r2SCAN+U+rVV10 predicts that MgMnBr6 (P-31m) has a Mn magnetic moment of 3.56 μB and a Br magnetic moment of -0.09 μB. r2SCAN predicts that CaRu₂Zn₃ (P6/mmm, no. 191) has a bare plasma frequency ω_pl of 4.31 eV, a square root of the mean-square Fermi velocity of 5.91 ×10⁵ m/s, a λ × ρ_0 of 16.8 ×10⁻¹⁶ Ω m², a lowest plasma frequency ω_p of 2.59 eV, an ω_p,max of 6.50 eV and a resistivity–mean free path product along the best axis of 8.03 ×10⁻¹⁶ Ω m². HSE06 gives BiClF₈ (P1̄, no. 2) a calculated min. direct gap of 4.33 eV, a calculated band-gap energy (incl. SOC) of 4.36 eV and a calculated min. direct gap (incl. SOC) of 4.36 eV. r2SCAN + SOC gives C₂₀H₂₅NO₄ (P1, no. 1) a hole-band spin splitting of 0.00 meV and a conduction-band spin splitting of 0.00 meV. r2SCAN+rVV10 gives BiMnSn₂Se₅ (Cmc2₁, no. 36) a ρλ along the worst axis of 116 ×10⁻¹⁶ Ω m² and a transport spin polarisation of 79 %. r2SCAN+rVV10 gives K₃LiPa₃Se₈ (R3̄m, no. 166) a ΔE_f of -1.58 eV/atom. r2SCAN shifted to the HSE06 gap predicts that Sc₂CrNpO₈ (Cmmm, no. 65) has a real part of the refractive index for E ∥ a at 589 nm of 2.60, a refractive index along the b axis at 589 nm of 2.15 and a n_c(589 nm) of 2.47. r2SCAN + SOC gives NH₄B₆PO₁₀(OH)₄·H₂O (P1̄, no. 2) a hole-band spin splitting of 0.00 meV, a coefficient α of the SOC-induced valence-band spin splitting of 0.00 eV Å, a conduction-band spin splitting of 0.00 meV and a conduction-band spin-splitting constant α of 0.00 eV Å. r2SCAN predicts that YSc₆Zr (P6̄m2, no. 187) has a R(450 nm) of 59 %, a R(550 nm) of 55 %, a R(633 nm) of 56 % and a R(650 nm) of 55 %. HSE06 predicts that Pu₂Hf₂O₅S₂ (I4/mmm, no. 139) has a calculated bandgap of 1.00 eV. r2SCAN+U+rVV10 predicts that K3Mn2Cl7 (I4/mmm) has a separation of the two highest valence bands in the VBM spin channel of 0.00 eV. r2SCAN gives Zr₆NbIr₅ (Cmmm, no. 65) a DOS at the Fermi level of 0.50 per eV per atom.